Calculated properties

| formula | space group | system | functional | calculated band gap [eV] | experiment |
|---|---|---|---|---|---|
| orthorhombic Ba1 F2 I2 Sr1 | Imma | - | LAK | 4.95 | - |
| Si3C5 | P-43m | - | PBE0 | 3.09 | - |
| diaspore (HAlO<sub>2</sub>) | - | - | PBE+D3 | 6.05 | - |
| C | Fd-3m | (111) surface, 18.5 Å film, hydrogen-capped | PBE0@PBE | 3.87 | bulk C (diamond, Fd-3m): band gap 5.3 eV (298 K) |
| trigonal Ca2 H1 N1(10-10) slab | P-3m1 | 9.0 Å thin film | HSE06@PBE | 2.18 | - |
| Hf2ZrSe6 | P-31m | sheet, 1 layer | PBE0@PBE | 1.94 | - |
| rhombohedral Pt3 S2 Se1 Te3 | R3 | - | r²SCAN | 0.00 | - |
| monoclinic Mo3 W2(100) slab | C2/m | 7.0 Å thin film | GGA-PBE | 0.00 | - |
| layered hexagonal AlN | P63/mmc | (10-10) surface, 5.7 Å film | HSE06@PBE | 2.87 | bulk AlN (adamantine, P63mc): band gap 6.2 eV (300 K) |
| Mg7CdZn2S6Se4 | P1 | - | r²SCAN | 2.76 | - |
| trigonal Bi1 Cl1 Nb1 | P3m1 | sheet, 1L | DFT-LDA | 0.00 | - |
| Te | - | (0001) film, approx. thickness 14 Å, Se instead of the outermost Te | GGA-PBE | 0.00 | - |